DFT results

LDA gives MgTiZnPt (space group F-43m) (remark: doubtful: it includes the strain energy of another functional's geometry) a heat of formation of -0.60 eV/atom. r²SCAN+SOC gives Hf3TaCN3 (space group Pm-3m) a heat of formation of -1.50 eV/atom. r2SCAN gives ordered Ag2LiIn0.5Ga0.5 (space group P4/mmm) a heat of formation of -0.21 eV/atom. r2SCAN gives AlCoRhNi (space group Pmmm) (remark: doubtful) a heat of formation of -0.41 eV/atom. PET-OMat-S (machine-learned potential) predicts that Mn2As (space group P4/nmm) has a heat of formation of -0.19 eV/atom. PBEsol predicts that Ag3TiF7 (space group R3m) has a heat of formation of -2.02 eV/atom. PBEsol predicts that KClF2 (space group C2/m) has a heat of formation of -1.73 eV/atom. r2SCAN predicts that BaZrRhAl (space group F-43m) has a heat of formation of 0.06 eV/atom. PET-MAD-S 1.6+D3(BJ) (machine-learned potential) predicts that BeHg7SSe7 (space group P3m1) has a heat of formation of -0.28 eV/atom. AM05 predicts that ZrZnCu4 (space group F-43m) has a heat of formation of -0.17 eV/atom. vdW-DF3-opt2 gives ordered Rb0.5Li0.5AgTe (space group P-3m1) a heat of formation of -0.59 eV/atom. PET-OMAD-S (machine-learned potential) gives In4Ga2P3As3 (space group P3m1) a heat of formation of -0.22 eV/atom. PET-OMAD-S (machine-learned potential) predicts that ordered BaS0.5Te0.5 (space group R3m) has a heat of formation of -1.61 eV/atom. PBEsol predicts that BaMgSb (space group I4/mmm) has a heat of formation of -0.77 eV/atom. BLYP predicts that ordered Ta0.5Nb0.5W3 (space group Cmmm) has a heat of formation of -0.08 eV/atom. OFR2 gives MnCoPtAu (space group Pmmm) (remark: not the ground state; doubtful: it includes the strain energy of another functional's geometry) a heat of formation of -0.08 eV/atom. rMS-RPBEl gives InAl3N3P (space group Pm) a heat of formation of -0.64 eV/atom. r2SCAN predicts that ordered Ga0.75Al0.25As0.75Sb0.25 (space group R3m) has a heat of formation of -0.41 eV/atom. TM gives ZrTi2Al4 (space group I4/mmm) a heat of formation of -0.45 eV/atom. r²SCAN+D3(BJ)-ATM gives Al2ZnGeN4 (space group I-4) a heat of formation of -1.00 eV/atom. BLYP predicts that La2Ir2Zn (space group Immm) (remark: doubtful: it includes the strain energy of another functional's geometry) has a heat of formation of -0.80 eV/atom. PET-OMat-S (machine-learned potential) gives Pd2Ge (space group P4/nmm) a heat of formation of -0.48 eV/atom. HSE06 predicts that HfCoP (space group P-62m) (remark: doubtful: it includes the strain energy of another functional's geometry) has a heat of formation of -0.89 eV/atom. HSE06 gives AuTaO3 (space group R-3c) a heat of formation of -1.73 eV/atom. BEEF-vdW predicts that fluorite-type LaH2 has a heat of formation of -0.60 eV/atom. In experiments on it, the formation enthalpy is -48.3 kcal/mol (298 K). PET-OMat-S (machine-learned potential) gives Zr2TiIr2In3 (space group Amm2) a heat of formation of -0.56 eV/atom. r²SCAN+D3(BJ) gives ordered VS1.5Se0.5 (space group Pm) a heat of formation of -1.05 eV/atom. r²SCAN+rVV10 gives ordered AlSi0.5Ge0.5Te3 (space group Cm) a heat of formation of -0.31 eV/atom. r2SCAN gives La2FeSn (space group R3m) (remark: not the ground state) a heat of formation of -0.20 eV/atom. HSE06 gives V2Ni (space group Fmmm) a heat of formation of -0.11 eV/atom. rVV10 gives Ti2WNi (space group P4/mmm) a heat of formation of -0.20 eV/atom. HSE06 gives CsCuS (space group Cmcm) a heat of formation of -0.88 eV/atom.